First-principles data

HSE06@PBE run on monoclinic caesium hydrogen sulphate, F on the O site (FO) (site 3 of 4), 1 in 16 finished: calculated widest gap near the Fermi level = 3.263 eV, calculated gap between filled and empty levels = 2.805 eV, net spin moment of the cell = 1 μB, largest spin moment on one atom = 0.242 μB
PBE run on WSeTe in P63mc, sheet, 1 layer (remark: doubtful) finished: ionization energy = 5.27 eV